First-principles data

Compound & System & Method & Remark & Log10 of the desorption rate constant in s⁻¹ (200 °C) & Log10 of the desorption rate constant in s⁻¹ (300 °C) & Log10 of the desorption rate constant in s⁻¹ (400 °C) \\
\hline
MoOF3 on Mo(321) & - & detailed balance with unit sticking on rev-vdW-DF2 & this method missed its lab check on binding energies & -36.2 & -26.5 & -19.7 \\
cyclo[CH2CH2CH2CHCH] adsorbed on Mo/Si-terminated tetragonal MoSi2(110) & - & detailed balance with unit sticking on rev-vdW-DF2 & this method missed its lab check on binding energies & 5.8 & 8.0 & 9.5 \\
CH3CH2I on Rh(111) & - & detailed balance with unit sticking on optB88-vdW//rev-vdW-DF2 & the same calculation in rev-vdW-DF2 missed its lab check on binding energies & 2.7 & 5.0 & 6.6 \\
Al(CH3CH(CH2)CH3)F2 adsorbed on Al-terminated Al3Ta(110) & - & detailed balance with unit sticking on r2SCAN+rVV10//rev-vdW-DF2 & the same calculation in rev-vdW-DF2 missed its lab check on binding energies & -8.2 & -3.6 & -0.4 \\
PF3* on Ni/Si-terminated NiSi(111) & - & detailed balance with unit sticking on rev-vdW-DF2 & this method missed its lab check on binding energies & 8.5 & 9.8 & 10.7 \\
NH3* on Al/Sc-terminated Al3Sc(111) & - & detailed balance with unit sticking on optB88-vdW//rev-vdW-DF2 & the same calculation in rev-vdW-DF2 missed its lab check on binding energies & 4.9 & 6.6 & 7.8 \\
NH3(ads) on the mixed Si–Ti termination of C54-TiSi2(131) (unit cell edges a < b < c) & - & detailed balance with unit sticking on RPBE//rev-vdW-DF2 & the same calculation in rev-vdW-DF2 missed its lab check on binding energies & 5.0 & 6.6 & 7.8 \\
Ir(cod)Cp adsorbed on Ir(211) & cod: 1,5-cyclooctadiene & detailed balance with unit sticking on r2SCAN+rVV10//rev-vdW-DF2 & the same calculation in rev-vdW-DF2 missed its lab check on binding energies & -9.0 & -4.3 & -1.0 \\
chd adsorbed on Si-terminated tetragonal WSi2(112) & chd: 1,3-cyclohexadiene & detailed balance with unit sticking on rev-vdW-DF2 & this method missed its lab check on binding energies & -3.5 & 0.3 & 3.0 \\
WOI2 on W(110) & - & detailed balance with unit sticking on rev-vdW-DF2 & this method missed its lab check on binding energies; some starts fell apart, so it may be short-lived & -45.9 & -34.6 & -26.7 \\
Ni(iPr-dad)2 adsorbed on Si-terminated NiSi2(111) & iPr-dad: 1,4-diisopropyl-1,4-diazabutadiene & detailed balance with unit sticking on r2SCAN+rVV10//rev-vdW-DF2 & the same calculation in rev-vdW-DF2 missed its lab check on binding energies & 4.7 & 7.1 & 8.8 \\
CH3C(CH2)OH adsorbate on Ru/Si-terminated RuSi(110) in the CsCl structure & - & detailed balance with unit sticking on rev-vdW-DF2 & this method missed its lab check on binding energies & 7.8 & 9.3 & 10.4 \\
cymene adsorbed on Ru(10-15) & cymene: p-cymene & detailed balance with unit sticking on optB88-vdW//rev-vdW-DF2 & the same calculation in rev-vdW-DF2 missed its lab check on binding energies & -9.9 & -4.7 & -1.2 \\
AlH2(CH3)* on Al/Ni-terminated NiAl(110) & - & detailed balance with unit sticking on RPBE//rev-vdW-DF2 & the same calculation in rev-vdW-DF2 missed its lab check on binding energies & 1.2 & 4.0 & 5.9 \\
CH3CH2I on Cu(111) & - & detailed balance with unit sticking on rev-vdW-DF2 & this method missed its lab check on binding energies & 9.4 & 10.5 & 11.2 \\
O2 on the γ-TiAl(110) surface terminated by Al & - & detailed balance with unit sticking on RPBE//rev-vdW-DF2 & the same calculation in rev-vdW-DF2 missed its lab check on binding energies; a stray imaginary mode, so a lower structure may lie near; some starts fell apart, so it may be short-lived & 0.2 & 2.8 & 4.7 \\